Calculations on InO4W (space group Cmmm) with HSE06 yield a theoretical band gap of 0.0 eV.
With PET-OMAD-S+D3(BJ) (machine-learned potential), we obtain for gray As (space group R-3m) (remark: doubtful: it relaxed to a cell whose proportions differ from the given one's by over 8%; without LO-TO splitting) an ω_max(Γ) of 227 cm^-1. In the lab, it shows a highest zone-centre phonon of 257 cm⁻¹ (A1g mode, crystalline As, Raman spectroscopy).
Calculations on a two-dimensional (2D) nanosheet of ordered WS1.5Te0.5 with HSEsol (remark: doubtful) yield an electron affinity χ of 4.1 eV.
With r2SCAN, we obtain for Cd2Hg4S5Se (space group P3m1) a crystal density of 6.612 g cm⁻³, an average nearest-neighbor distance of 2.572 Å, a lattice parameter a of 4.219 Å, a unit-cell parameter c of 20.63 Å and an average distance from the Hg site to its 4 nearest neighbors of 2.582 Å.
Calculations on Mo2Se2Te4V (space group P3m1) (constrained to the HfMo2Se2Te4 lattice) with HSE06 yield a net magnetic moment μ of 0.1 μ_B/atom.
Calculations on CaCu2LaPb2 (space group P-3m1) with LDA yield an average volume per atom of 23 A^3/atom.
Calculations on Lu2NbVO8 (space group C2) with CAM-B3LYP yield an optical absorption threshold at 10 per micron of 7.644 eV, a reflectance R at λ = 589 nm of 11.38 %, a refractive index at a wavelength of 589 nm of 2.018, an extinction coefficient κ (λ = 589 nm) of 0.000, a refractive index at a wavelength of 193 nm of 2.325 and an extinction coefficient κ (λ = 193 nm) of 0.000.
With r2SCAN, we obtain for V2MoGe6 (space group C222) an E_form of -0.1 eV atom⁻¹.
Calculations on Bi2FeZr6 (space group P-62m) with SevenNet-0 (machine-learned potential) yield a lowest optical phonon frequency at Γ (imaginary shown as negative) of 58.41 cm^-1.
Calculations on I6PtSr (space group R-3m) with r2SCAN yield a theoretical band gap of 0.6 eV.
Calculations on Mn2NbTi (space group P4/mmm) (constrained to the HfNbMn2 lattice) with PBEsol (remark: doubtful) yield a mean Fermi speed of 3.666 10⁵ m/s.
With rev-vdW-DF2, we obtain for Mo4S6Se4Ta (space group P3m1) an average volume per atom of 19 A^3/atom.
With HSE06, we obtain for BiLuO4 (space group P21/c) (-0.5% strain applied along the [001] axis) an average volume per atom of 13 A^3/atom.
With r2SCAN, we obtain for CGe2MoWY2 (space group Cm) (-3% strain applied along the [001] axis) a lattice parameter a of 10.93 Å, a b-axis length of 3.918 Å, a unit-cell parameter c of 6.947 Å, a crystal density of 8.161 g cm⁻³, an average nearest-neighbor distance of 2.346 Å and a shortest center-to-vertex distance in the Ge coordination polyhedron of 2.583 Å.
Calculations on N6OSb4 (space group Pnnm) with r2SCAN+D4 yield a theoretical lowest direct band-gap energy E_dir of 1.561 eV.
With r2SCAN, we obtain for In (space group R-3m) a crystal density of 5.835 g cm⁻³, an average nearest-neighbor distance of 2.899 Å, a lattice parameter a of 8.006 Å, a unit-cell parameter c of 21.19 Å and a mean first-shell distance at the In site of 3.019 Å. Experiment gives In (face-centred tetragonal, I4/mmm) a density of 7.3 g/cm³ (293 K).
With r2SCAN, we obtain for Pb4SSnTe4 (space group I4/mmm) an average electron effective mass of 0.27 m_e.
With PET-OMat-S+D3(BJ) (machine-learned potential), we obtain for C4H9N (space group P21/c) (+2.25% shear strain between [100] and [010]) an E_strain of 0.294 meV per atom and a tangential stress of 0.135 GPa.
Calculations on LaNaO6Ti2 (space group P4/mmm) with PBEsol yield an average volume per atom of 12 A^3/atom.
With MACE-MPA-0 (machine-learned potential), we obtain for TiWMo2Si2Ge6 (space group Imm2) a K_0 of 157 GPa.
Calculations on AtBaLiO6Sr (space group F-43m) with r2SCAN yield an average volume per atom of 14 A^3/atom.
With rev-vdW-DF2, we obtain for ordered Sc0.75Al0.25N (space group P21/m) a theoretical band gap of 0.3 eV.
Calculations on Br4Na2Sn (space group Cmmm) with SCAN+rVV10 yield an average electron effective mass of 0.53 m_e.
Calculations on Cs2La2SSe3 (space group P3m1) with r2SCAN yield an average volume per atom of 35 A^3/atom.